DFT results

At the PBEsol (partly with r2SCAN force constants) + T-matrix and Boltzmann transport level, iron at the carbon position (FeC) in 4H-carborundum (4H, k-site C, charge +1, 1 unpaired electron, off-centre Fe in a vacancy–interstitial-like arrangement, no electron–phonon scattering from free carriers, 1E20 cm^-3, averaged over directions) (remark: the same calculation in r2SCAN missed its lab check on dopants that give free carriers; the defect's scattering is probably a little low; leaves out scattering by the defect's spin or reorientation; may not be converged in the phonon mesh; from a small supercell, whose images affect the defect strongly) shows a lattice contribution to thermal conductivity at room temperature including boundary scattering with Lb = 20 nm of 21.5 W/m·K, a lattice contribution to thermal conductivity at room temperature including boundary scattering with Lb = 100 nm of 39.2 W/m·K and a lattice contribution to thermal conductivity at room temperature including boundary scattering with Lb = 1000 nm of 57.9 W/m·K.